DFT results

At the HSE06 level, the Kᵢ-Mg(Si) associate in low quartz (SiO₂) (charge 0, spin 1/2, about C1 symmetry, nucleus: Mg with 4 O at 1.82 to 2.03 Å, part of the defect, 1.88 Å from the atom with the most spin) (remark: HSE06, which gave the structure, may spread the hole too far; the isotropic part lacks core polarization) shows a ²⁵Mg A-tensor eigenvalue closest to zero of 3.45 MHz, an intermediate-magnitude principal value of the ²⁵Mg hyperfine tensor of 4.05 MHz and a largest-magnitude ²⁵Mg A-tensor eigenvalue of 4.26 MHz.

According to HSE06, Mg on C's site next to S on C's site in C (space group Fd-3m) (charge -1, spin 1/2, about Cs symmetry, nucleus: Mg with 9 C at 1.80 to 2.34 Å and 1 S at 2.12 Å, part of the defect, 2.12 Å from the atom with the most spin) (remark: this charge is never the stable one; probably depends on the cell's size; the isotropic part lacks core polarization) has a ²⁵Mg A-tensor eigenvalue closest to zero of 0.14 MHz, an intermediate-magnitude principal value of the ²⁵Mg hyperfine tensor of 0.38 MHz and a largest-magnitude ²⁵Mg A-tensor eigenvalue of 0.56 MHz.